First-principles data

At the DFT-r2SCAN level, Al on Hf's site in a stack of monoclinic HfO2(010) between TiN(001) electrodes (3.3 Å from the electrode's outer plane at interface 1, in the monoclinic HfO2, at a site bonded to 7 O, 9.4×10¹³ per cm²) (remark: one site in one model; only its sign was checked against measurements) shows an electron Schottky barrier shift (positive if the effective work function rises) of 0.07 eV.

At the DFT-PBEsol level, a Mo vacancy in a stack of amorphous Al2O3 between Mo(110) electrodes with 6.2 more O per nm² (in the electrode's outer plane at interface 1, at a site bonded to 6 Mo + 3 O, 8.9×10¹³ per cm²) (remark: one site in one model; only its sign was checked against measurements) shows an electron Schottky barrier shift (positive if the effective work function rises) of 0.21 eV.

According to LAK, interstitial O in a stack of orthorhombic Hf0.5Zr0.5O2 between TiN(111) electrodes with 5.6 more O per nm² (1.2 Å from the electrode's outer plane at interface 1, 6.3×10¹³ per cm²) (remark: one site in one model; the defect moves or rebonds away from this site; the oxide holds a little charge at the Fermi level; only its sign was checked against measurements) has an electron Schottky barrier shift (positive if the effective work function rises) of 0.01 eV.

At the DFT-PBEsol level, a Ta vacancy in a stack of amorphous Al2O3 between TaN(001) electrodes with 4.8 more O per nm² (in the electrode's outer plane at interface 1, at a site bonded to 5 N + 1 O, 8.0×10¹³ per cm²) (remark: one site in one model; only its sign was checked against measurements) shows an electron Schottky barrier shift (positive if the effective work function rises) of 0.25 eV.

At the LAK level, interstitial H in a stack of monoclinic ZrO₂(010) between TiN(001) electrodes with 5.5 extra O per nm² (2.0 Å from the electrode's outer plane at interface 1, 9.2×10¹³ per cm²) (remark: one site in one model; only its sign was checked against measurements) shows an electron Schottky barrier shift (positive if the effective work function rises) of -0.10 eV.

At the LAK level, V_O in an Pt(111)/m-HfO₂(010)/Pt(111) stack (2.1 Å from the electrode's outer plane at interface 1, at a site bonded to 2 Hf + 1 Pt, 9.4×10¹³ per cm²) (remark: one site in one model; run without spin; only its sign was checked against measurements) shows an electron Schottky barrier shift (positive if the effective work function rises) of -0.24 eV.

According to DFT-PBEsol, F_i in the W(110)/a-Al₂O₃/W(110) stack with 6.2 excess O per nm² (1.8 Å from the electrode's outer plane at interface 1, 8.8×10¹³ per cm²) (remark: one site in one model; only its sign was checked against measurements) has an electron Schottky barrier shift (positive if the effective work function rises) of 0.19 eV.

According to DFT-r2SCAN, C_O in a stack of (010)-oriented m-HfO₂ between (110)-oriented W electrodes (1.4 Å from the electrode's outer plane at interface 1, at a site bonded to 1 Hf + 2 W, 9.4×10¹³ per cm²) (remark: one site in one model; the defect moves or rebonds away from this site; includes a wider rearrangement of the stack; only its sign was checked against measurements) has an electron Schottky barrier shift (positive if the effective work function rises) of 0.04 eV.

According to LAK, O on N's site in a stack of amorphous HfO2 and amorphous SiO2 between TiN(001) electrodes with 1.7 more O per nm² (in the electrode's outer plane at interface 1 (with the amorphous HfO2), at a site bonded to 5 Ti, 8.6×10¹³ per cm²) (remark: one site in one model; only its sign was checked against measurements) has an electron Schottky barrier shift (positive if the effective work function rises) of -0.04 eV.

At the DFT-HSE06 level, interstitial N in a heterostructure of monoclinic HfO₂(001) between TaN(001) electrodes (2.2 Å from the electrode's outer plane at interface 1, 7.5×10¹³ per cm²) (remark: one site in one model; includes another atom's leaving its site; includes a wider rearrangement of the stack; another form of the defect shifts it differently; only its sign was checked against measurements) shows an electron Schottky barrier shift (positive if the effective work function rises) of -0.03 eV.

According to LAK, interstitial F in a heterostructure of monoclinic HfO₂(001) between Ti₃AlC(001) electrodes (4.1 Å inside the electrode from interface 1, 7.5×10¹³ per cm²) (remark: one site in one model; only its sign was checked against measurements) has an electron Schottky barrier shift (positive if the effective work function rises) of -0.01 eV.

According to DFT-PBEsol, interstitial nitrogen in an a-SiO₂ stack contacted on both sides by TaN(001) electrodes, with an O excess of 4.0 nm⁻² (2.0 Å from the electrode's outer plane at interface 1, 8.0×10¹³ per cm²) (remark: one site in one model; includes a wider rearrangement of the stack; another form of the defect shifts it differently; only its sign was checked against measurements) has an electron Schottky barrier shift (positive if the effective work function rises) of 0.30 eV.

According to DFT-r2SCAN, V_O in an Mo(110)/a-SiO₂/Mo(110) stack with 1.8 extra O atoms per nm² (3.6 Å from the electrode's outer plane at interface 1, in the amorphous SiO2, at a site bonded to 2 Si, 8.9×10¹³ per cm²) (remark: one site in one model; includes a wider rearrangement of the stack; only its sign was checked against measurements) has an electron Schottky barrier shift (positive if the effective work function rises) of -0.06 eV.

At the DFT-r2SCAN level, substitutional F_O in the a-Ta₂O₅-based stack between TiN(001) electrodes, O excess 5.2 nm⁻² (2.0 Å from the electrode's outer plane at interface 1, at a site bonded to 1 Ta + 1 Ti, 8.6×10¹³ per cm²) (remark: one site in one model; only its sign was checked against measurements) shows an electron Schottky barrier shift (positive if the effective work function rises) of -0.07 eV.

At the DFT-HSE06 level, N on O's site in a stack of amorphous Al2O3 between TiN(001) electrodes with 5.2 more O per nm² (1.9 Å from the electrode's outer plane at interface 1, at a site bonded to 2 Al + 1 Ti, 8.6×10¹³ per cm²) (remark: one site in one model; only its sign was checked against measurements) shows an electron Schottky barrier shift (positive if the effective work function rises) of 0.04 eV.

At the DFT-HSE06 level, Al replacing N in the TiN(001) / a-SiO₂ / TiN(001) stack with 1.7 O atoms per nm² in excess (2.0 Å from the electrode's outer plane at interface 1, at a site bonded to 5 Ti, 8.6×10¹³ per cm²) (remark: one site in one model; the defect moves or rebonds away from this site; only its sign was checked against measurements) shows an electron Schottky barrier shift (positive if the effective work function rises) of -0.34 eV.